DFT results

Formula & Space group & Case & Functional & Remark & Result \\
\hline
h-boron nitride & - & B monovacancy neighboring Si replacing B, q = -3, S = 1/2, approximately C1 symmetry, experimental lattice & r2SCAN on HSE06 geometries & - & total boron spin population 0.16 electrons; total nitrogen spin population 0.28 electrons; total silicon spin population 0.55 electrons \\
hydrogen-covered InN(000$\bar{1}$) & - & reaction H* + H* → H2(g) (recombinative desorption) at two neighbouring top atoms (N-H and N-H), fractional H surface coverage 0.75, slab supercell with 1.30 nm² surface area per side & transition-state theory on HSE06-D3(BJ)//r2SCAN+rVV10 & r2SCAN+rVV10 missed its lab check on barriers; a spin crossing wasn't calculated & log k (base 10, s⁻¹), 400 °C -21.9; log k (base 10, s⁻¹), 550 °C -15.3; log k (base 10, s⁻¹), 700 °C -10.6 \\
gas-phase reaction VOCl$_3$ + HI → VOCl$_2$I + HCl & - & - & ωB97X-D3(BJ) & - & molar reaction entropy Δ$_r$S at T = 298 K and p = 1 bar 8.0 J/(mol K); ΔZPE_rxn 1.8 kJ/mol \\
wurtzite AlN(0001) sandwiched between short-circuited Ru(0001) electrodes & - & 8 cation planes thick, hcp Ru strained to fit the film, abrupt single-domain model, with 1/3 N removed for each outermost cation at its top interface, at the bottom electrode & PBEsol on r2SCAN+rVV10 geometries & the same calculation in r2SCAN+rVV10 missed its lab check; a band edge may be pinned at the Fermi level; includes any change in the interface's bonding & n-type SBH difference between polarization states (away from minus toward the electrode) -0.25 eV \\
fourth intermediate in the aqueous cleavage of the Si-N bond of SiF3-N(SiH3)2 (a cluster model of silicon nitride) by H3PO4 & - & 2 further explicit waters, etchant at 1 mol/L, associative path; at this point: adduct & ωB97M-V/SMD//B3LYP-D4 & - & bond order (Wiberg) of the Si–N linkage to the departing fragment 0.41; IAO charge on the central Si atom 1.92 e; intrinsic atomic orbital (IAO) charge of the departing nitrogen -1.09 e \\
monoclinic zirconia & No. 14 & H at an interstitial site neighboring Cl replacing O, charge -1, spin 1/2, on the O site with 3 Zr at a mean 2.09 Å, about C1 symmetry, nucleus: Zr with 6 O at 2.12 to 2.30 Å and 1 Cl at 2.47 Å, with the most spin & DD-PBE0 on HSE06 geometries & - & ∫(ρ↑ − ρ↓) dV over the atom's Voronoi cell 0.423 electrons \\
amorphous In-Zn-O with In:Zn = 1:5 & - & Zn atom (bonded to 4 O; 2.05 Å from the defect) at an O vacancy (charge +2; the missing O was bonded to 4 Zn; nearest metals Zn at 2.0 Å, Zn at 2.1 Å, Zn at 2.3 Å, Zn at 2.5 Å and Zn at 3.3 Å) & LAK on r2SCAN geometries & such values missed their lab check; a learned potential made the glass; includes a lasting rearrangement of the glass & ⁶⁷Zn quadrupole coupling constant (C_Q) 18.4 MHz \\
α-Al$_2$O$_3$ (0001) (hydroxylated, bridging OH: 15.3 nm⁻²) & - & surface O atom (bonded to H and 2 Al, and to Al of the adsorbate; 0.1 Å above the adsorbate-free surface's top heavy atom) beside the adsorbed product of the step O-H* + O-AlMe(OiPr)* → (O)2Al(OiPr)* + CH4 (earlier: AlMe2(OiPr) monomer binds at O-H and loses Me as CH4), θ = 0.73 nm⁻² & r2SCAN+rVV10 & the product may have lower forms & internuclear distance of the oxygen-hydrogen bond 0.97 Å; smallest bond length d(O–Al) 1.90 Å; maximum O–Al bond length 2.10 Å; O–Al(ads) bond length 1.87 Å \\
bare Cu(100) & - & ordered monolayer of the carboxylic acid C8H8O2 (R-COOH → RCOO* + ½ H2, R = benzyl) & optB88-vdW on rev-vdW-DF2 geometries & this kind of calculation missed its lab check & grafting density σ with minimum energy per molecule (σ = 3.94, 4.51 or 5.26) 3.94 molecules/nm² \\
unsupported 6-cation-layer (111) slab cleaved from ferroelectric o-HfO$_2$ (Pca21) & - & polar axis c, with 1 × (OH⁻ added on the positive face and H⁺ added on the negative face), doped with 1 La for Hf and 1 interstitial H per 45 Å² cell, dopants in the outermost cation layer at the polarization's negative face & r2SCAN on r2SCAN+rVV10 geometries & the same calculation in r2SCAN+rVV10 missed its lab check & dopant segregation energy (mid-film reference, negative when segregation is favored) -2.419 eV per La \\
diamond cubic Si & Fd-3m & Pt on Si's site next to interstitial Li, charge -1, spin 1, about Cs symmetry, nucleus: Si with 4 Si at 2.35 to 2.37 Å, 3.72 Å from the atom with the most spin, mean of 2 alike & r2SCAN on HSE06 geometries & the ground state is unsure; sensitive to the k-mesh & ∫(ρ↑ − ρ↓) dV over the atom's Voronoi cell 0.039 electrons \\
interface between two C40 VSi$_2$(0001) slabs with 7 interfacial O atoms per nm² & - & from bottom to top, no twist between close-packed directions & r2SCAN & this method missed its lab check; an idealized interface; the parted faces rebuild; a lower structure may exist & W$_{sep}$,min 1.84 J/m² \\
HZO (HfZrO$_4$) & No. 7 & Si replacing Hf neighboring Ga replacing Hf, polar orthorhombic phase, Hf and Zr in alternate (001) planes, charge 0, spin 1/2, about C1 symmetry, nucleus: Ga with 4 O at 1.89 to 1.96 Å, part of the defect, 2.89 Å from the atom with the most spin & HSE06 & a lower, rearranged state exists; the isotropic part lacks core polarization & isotropic hyperfine parameter a(⁶⁹Ga) -6.66 MHz; Ga-69 dipolar hyperfine constant A$_{dip}$ (A∥ = A$_{iso}$ + 2A_dip) 0.43 MHz \\
substitutionally Al-doped MgZnO$_2$ (Pmc21, 12.5% of Zn sites, 2.6×10²¹ cm⁻³) & - & ordered alloy supercell, periodic charge-neutral doping, pristine r2SCAN lattice constants, SOC not included & LAK on r2SCAN geometries & not checked against measurements & Fermi level referenced to the CBM in the charged, jellium-compensated undoped cell with as many conduction electrons 1.561 eV \\
Langmuir–Hinshelwood reaction of Ta(CH$_3$)$_2$(NH)Cl$_2$* with H* yielding Ta(CH$_3$)(NH)Cl$_2$* and CH$_4$* on N-terminated epsilon-TaN(10$\bar{1}$1) & - & - & harmonic transition-state theory on rev-vdW-DF2 & this method missed its lab check on barriers; a lower path, on which other bonds change too, may exist; the barrier may be far too high, as the path may not begin at the reactant's lowest pose & log10 of the forward reaction rate per site in s⁻¹ at unit coverages and 200 °C -8.5; log10 of the forward reaction rate per site in s⁻¹ at unit coverages and 300 °C -4.7; log10 of the forward reaction rate per site in s⁻¹ at unit coverages and 400 °C -2.0 \\
GaN, layered hexagonal, buckling suppressed by constraint, cation-site dopants Li (12.5%) and Si (25%) & - & fully relaxed, single Ga$_{30}$Si$_{12}$Li$_6$N$_{48}$ SQS & r2SCAN+rVV10 & - & average Bader charge per Ga atom 1.71 e; average Bader charge per Li atom 0.88 e; average Bader charge per Si atom 3.13 e; average Bader charge per N atom -1.96 e \\